[RPBE//rev-vdW-DF2] reaction Al(acac)* → Al* + acac* on Al-terminated NiAl(100), acac: acetylacetonate (remark: DFT didn't follow the whole path): forward barrier Ea,fwd, referenced to the adsorbed reactant = 0.38 eV
[rev-vdW-DF2] reaction H2* → 2 H* on Ir(211) precovered with 2.2 MeCp per nm², slab cell with a surface area of 1.82 nm² (remark: this method missed its lab check on clean surfaces' barriers; it may split as it lands; the barrier may be too high, as the path starts above the reactants' lowest state; the saddle is mainly another motion than the bond's breaking): forward barrier Ea,fwd, referenced to the adsorbed reactant = 0.51 eV
[RPBE//rev-vdW-DF2] the reaction Rh(cod)(Cp)* → Rh(cyclo[CCH2CH2CHCHCH2CH2CH])(Cp)* + H* on Rh(211) precovered with 7.9 O per nm², 1.78 nm² cell, cod: 1,5-cyclooctadiene (remark: the surface itself rearranges; the layer rearranges into a higher form than its reference, and a lower one may exist; an adsorbate's ring lies on the surface, and has nearly left its metal; the barrier may be too high, as the path starts above the reactants' lowest state; the reactant is unbound in this method, so this means little): forward barrier Ea,fwd, referenced to the adsorbed reactant = 0.58 eV
[rev-vdW-DF2] reaction Ru(Me-amd)2(CO)2* → Ru(Me-amd)(CO)2* + Me-amd* on Ru(0001) precovered with 10.1 H per nm², 1.59 nm² cell, Me-amd: N,N'-dimethylacetamidinate (remark: this method missed its lab check on clean surfaces' barriers; the search may have missed a lower arrangement of the layer): forward barrier Ea,fwd, referenced to the adsorbed reactant = 0.40 eV, transition-state energy relative to the gas-phase reactant = -3.23 eV